Computed values

When GaBN2 [Aem2] is calculated with HSEsol, the calculated energy band gap is 3.83 eV.